First-principles data

Compound	Symmetry	Theory	Remark	Longitudinal speed of sound in a polycrystal [km/s]	Transverse speed of sound in a polycrystal [km/s]	Elastic Debye temperature [K]
FeMoTa₂	No. 225	MACE-MPA-0 (machine-learned potential)	-	5.405	2.683	358.2
PbCs₂F₆	No. 225	SevenNet-l3i5 (machine-learned potential)	-	2.054	1.010	118.2
TiCuFeAl	F-43m	PET-OMat-S (machine-learned potential)	-	5.780	2.993	423.3
Fe6Pd5Ni	Immm	DFT-PBEsol	-	5.643	2.995	425.9
Mg2GeS4	Fd-3m	SevenNet-0 (machine-learned potential)	-	6.011	3.099	380.5
TlRhFeHf	No. 216	MACE-MPA-0 (machine-learned potential)	-	4.091	2.102	274.4
AlAu₂Mn	No. 47	DFT-PBEsol	-	3.788	1.532	206.6
Fe₄CrV₅	No. 123	DFT (r2SCAN)	doubtful	5.919	3.762	526.5